Computed values

We ran HSE06 hybrid DFT on tetragonal CdZn₂O₃ [I-4m2, No. 119] and found that its volume per atom is 13 Å³/atom. When a neutral Mn vacancy in WMn2Pt9 [P4/mmm] (24-atom cell) is calculated with r2SCAN meta-GGA, the density of states within about 0.4 eV of the Fermi energy is 0.757 states/eV per atom, the spin polarization near E_F is 15.86 %, the net spin magnetic moment per cell is 14.75 μB and the largest atomic spin magnetic moment is 4.159 μB. We ran DFT-LDA on Ga-site Zn (site 2 of 3) in monoclinic In₃Ga₃AlAs₇ [Cm, No. 8] (1 in 9) (remark: doubtful: it includes the strain energy of another functional's geometry) and found that its substitutional energy is 0.6 eV. We ran PET-OMat-S (machine-learned potential) on Y-site La in tetragonal YCu₂BiO₂Se₂ [P4mm, No. 99] (1 in 4) and found that its substitutional energy is -0.1 eV. We ran r2SCAN meta-GGA on tetragonal Hf₃Au₅ [P4/mmm, No. 123] and found that its ΔH_f is -0.6 eV/atom. We ran DFT (PBEsol) on a neutral missing Y atom in orthorhombic YCu₄Ga [Cmmm, No. 65] (36-atom cell) and found that its average outward movement of the atoms coordinating the defect site is -0.040 Å and its maximum atomic displacement in the host lattice is 0.226 Å. When the (010) surface of AgGaTe2 [P21/c] (8.2 Å film) is calculated with DFT (PBEsol), the ionization potential (IP) is 5.1 eV. We ran DFT (PBEsol) on the (110) surface of ScCr2Te4 [C2/m] (11.3 Å film) and found that its density of states within about 0.2 eV of the Fermi energy is 0.482 states/eV per atom, its spin polarization near E_F is 76.23 % and its largest atomic spin magnetic moment is 3.468 μB. We ran HISS on the triclinic Cd₂CuP₂O₈ (001) surface [P-1, No. 2] (13.0 Å film) and found that its largest atomic spin magnetic moment is 0.798 μB. We ran r²SCAN+SOC on the tetragonal Cs₂SnCl₄Br₂ (100) surface [I4/mmm, No. 139] (15.0 Å film) (remark: doubtful: it includes the strain energy of another functional's geometry) and found that its surface energy is 0.1 J/m2. We ran r2SCAN meta-GGA on BaAgSbSe3 [P21/m] and found that its electron band mass is 0.29 mₑ. When the cubic MgYHgTl (110) surface [F-43m, No. 216] (7.6 Å film) is calculated with DFT (PBEsol), the ⟨d_NN⟩ is 3.052 Å, the slab thickness between the outermost nuclei is 5.757 Å and the minimum nearest-neighbour distance is 3.032 Å. When Ag-site Pb in tetragonal AgHg₂GaS₄ [I-42m, No. 121] (1 in 4) is calculated with DFT (PBEsol), the substitutional energy is 0.6 eV. When trigonal TiNiAl₂ [P3m1, No. 156] is calculated with DFT (PBEsol), the density of states within about 0.2 eV of the Fermi energy is 0.535 states/eV per atom, the mean carrier speed at the Fermi energy is 2.077 10⁵ m/s, the G_VRH is 53.23 GPa, the polycrystalline Young's modulus (Hill) is 139.1 GPa, the elastic stiffness coefficient c11 is 183.2 GPa and the elastic stiffness coefficient c12 is 83.93 GPa. When orthorhombic BaMgAuSiGe [C222₁, No. 20] is calculated with HSE06 hybrid DFT, the density of states within about 0.4 eV of the Fermi energy is 0.244 states/eV per atom. We ran DFT-LDA on tetragonal TiW₂Mn [P4/nmm, No. 129] and found that its density of states within about 0.4 eV of the Fermi energy is 0.631 states/eV per atom. We ran r2SCAN meta-GGA on Si-site Ru in tetragonal tribarium silicate (Ba₃SiO₅) [I4/mcm, No. 140] (1 in 4) (remark: doubtful: differences from other cells or methods may come from unequal k-meshes, smearings or other settings) and found that its largest atomic spin magnetic moment is 1.010 μB. We ran r2SCAN meta-GGA on cubic Hf₄Ta₄Mn₇Ru [P-43m, No. 215] and found that its mass density is 13.34 g/cm^3, its ⟨d_NN⟩ is 2.676 Å, its lattice parameter along the a axis is 6.210 Å, its mean Mn–neighbor distance (8 nearest neighbors) is 2.685 Å and its mean Ru–neighbor distance (8 nearest neighbors) is 2.713 Å. When Al-site Cd (site 1 of 3) in monoclinic TiRu₆Al₅ [C2/m, No. 12] (1 in 15) is calculated with HSE06 hybrid DFT, the density of states within about 0.4 eV of the Fermi energy is 0.551 states/eV per atom. When a neutral missing Zn atom (site 2 of 4) in triclinic Zn₇Ga₃ [P-1, No. 2] (30-atom cell) is calculated with r²SCAN+SOC (remark: doubtful), the density of states within about 0.4 eV of the Fermi energy is 0.239 states/eV per atom. When the (010) surface of CaHOAt [C2/m] (8.3 Å film) is calculated with HSE06 hybrid DFT, the calculated direct band gap is 4.256 eV. When the (110) surface of WAl [P4/nmm] (11.5 Å film) is calculated with HSE06 hybrid DFT, the calculated VBM–CBM gap is 0.0 eV. We ran r2SCAN meta-GGA on In substituting for Hg in Cs2HgF5 [P4/mmm] (1 in 4) and found that its lattice parameter along the a axis is 6.461 Å, its unit-cell parameter c is 4.504 Å, its ⟨d⟩ from the doped site to its 6 NNs is 2.078 Å and its relative change in volume per atom is 0.649 %. When tetragonal Fe₂Ga₈AlIn [I4/m, No. 87] is calculated with DFT (PBEsol), the total magnetic moment per atom is 0.2 μB/atom.